Computed values

According to GGA-PBEsol, MgSc2Se (11-20) [#166] (9.0 Å slab) has a surface energy per unit area of 1.0 J/m^2.
According to MACE-MPA-0 (machine-learned potential), the (001) surface of Ba2TaN3 [C2/c] (19.7 Å film) has a surface energy per unit area of 0.6 J/m^2.
At the GGA-PBEsol level, the (10-10) surface of Sr6RhGa2 [P-62m] (15.3 Å film) shows a surface energy per unit area of 0.5 J/m^2.
According to LDA, Y2IrGe (100) [#11] (10.7 Å slab) (remark: doubtful: it includes the strain energy of another functional's geometry) has a surface energy per unit area of 1.3 J/m^2.
At the vdW-DF level, Ca6Zn5Ga (010) [#65] (22.9 Å slab) (remark: doubtful: it includes the strain energy of another functional's geometry) shows a surface energy per unit area of 0.9 J/m^2.
According to HSE, K2MgSnTe4 (100) [#121] (12.8 Å slab) has a surface energy per unit area of 0.2 J/m^2.
At the r²SCAN level, Zr3Ni4Si2 (10-10) [#189] (21.8 Å slab) shows a surface energy per unit area of 2.3 J/m^2.
According to GGA-PBEsol, CaIrGaAl (001) [#12] (14.2 Å slab) has a surface energy per unit area of 1.2 J/m^2.
At the GGA-PBEsol level, ζ-Ti4N3 (11-20) (5.9 Å slab) shows a surface energy per unit area of 2.9 J/m^2.
According to SevenNet-l3i5 (machine-learned potential), the (010) surface of CsAgSe4 [P212121] (8.9 Å film) (remark: doubtful: the cell's symmetry or starting geometry may have kept it from a lower structure) has a surface energy per unit area of 0.1 J/m^2.
At the WC level, the (010) surface of Cd2ZnTe3 [Cc] (20.2 Å film) (remark: doubtful: it includes the strain energy of another functional's geometry) shows a surface energy per unit area of 0.3 J/m^2.
At the r²SCAN level, Ba5AgZn4 (101) [#123] (11.8 Å slab) shows a surface energy per unit area of 0.6 J/m^2.
At the HISS level, ScHfRhCo (110) [#216] (8.9 Å slab) (remark: doubtful: it includes the strain energy of another functional's geometry) shows a surface energy per unit area of 2.0 J/m^2.
At the PET-MAD-S 1.6 (machine-learned potential) level, the (001) surface of Ti3Cu2Al4 [C2/m] (6.8 Å film) shows a surface energy per unit area of 1.8 J/m^2.
At the LDA level, the (11-20) surface of In2S3 [R-3c] (13.1 Å film) (remark: doubtful: it includes the strain energy of another functional's geometry) shows a surface energy per unit area of 0.7 J/m^2.
According to r²SCAN+SOC, V3W2Mo3 (010) [#71] (10.9 Å slab) (remark: doubtful: it includes the strain energy of another functional's geometry) has a surface energy per unit area of 3.1 J/m^2.
According to LDA, AgCu2PSe4 (100) [#121] (8.6 Å slab) (remark: doubtful: it includes the strain energy of another functional's geometry) has a surface energy per unit area of 0.6 J/m^2.
At the BEEF-vdW level, the (100) surface of ScMnGe [P4/nmm] (9.5 Å film) (remark: doubtful: it includes the strain energy of another functional's geometry) shows a surface energy per unit area of 1.7 J/m^2.
At the HSE level, the (110) surface of BaSr3Pd [Cmc21] (7.4 Å film) (remark: doubtful: it includes the strain energy of another functional's geometry) shows a surface energy per unit area of 0.5 J/m^2.
At the PET-OMat-S (machine-learned potential) level, the (010) surface of Cu2HgSiSeTe3 [Cm] (8.5 Å film) (remark: doubtful: the cells may differ in a second way, such as a distortion that only some of them made, so their differences needn't come from the stated change) shows a surface energy per unit area of 0.3 J/m^2.
At the HSE level, TaWN (10-10) [#157] (18.0 Å slab) (remark: doubtful: it includes the strain energy of another functional's geometry) shows a surface energy per unit area of 2.8 J/m^2.
At the GGA-PBEsol level, NiCo2Se4 (010) [#12] (5.3 Å slab) shows a surface energy per unit area of 0.7 J/m^2.
According to r²SCAN, the (11-20) surface of Sc4Ru2PdGa [R-3m] (11.4 Å film) has a surface energy per unit area of 1.6 J/m^2.
According to GGA-PBEsol, Ta2NbSi2 (100) [#127] (13.4 Å slab) has a surface energy per unit area of 2.7 J/m^2.
At the LDA level, HfTiSi2O8 (001) [#71] (9.6 Å slab) (remark: doubtful: it includes the strain energy of another functional's geometry) shows a surface energy per unit area of 1.6 J/m^2.
At the r²SCAN level, the (110) surface of V3CoNi2 [P4/mmm] (3.5 Å film) shows a surface energy per unit area of 2.8 J/m^2.
At the r²SCAN level, CoPt4Zn (110) [#123] (7.7 Å slab) (remark: doubtful: it includes the strain energy of another functional's geometry) shows a surface energy per unit area of 2.0 J/m^2.
According to BEEF-vdW, In2NAs (110) [#26] (6.7 Å slab) (remark: doubtful: it includes the strain energy of another functional's geometry) has a surface energy per unit area of 0.5 J/m^2.
According to HISS+SOC, the (101) surface of Cs2PoCl2Br4 [I4/mmm] (18.8 Å film) (remark: doubtful: it includes the strain energy of another functional's geometry) has a surface energy per unit area of 0.0 J/m^2.
According to r²SCAN+rVV10, LiC2HO2 (010) [#2] (4.7 Å slab) (remark: doubtful: it includes the strain energy of another functional's geometry) has a surface energy per unit area of 0.4 J/m^2.
At the r²SCAN level, the (10-10) surface of CaAu2AgAl2 [P-3m1] (7.7 Å film) shows a surface energy per unit area of 1.3 J/m^2.
According to LDA, CrAl8 (001) [#139] (7.8 Å slab) (remark: doubtful: it includes the strain energy of another functional's geometry) has a surface energy per unit area of 1.4 J/m^2.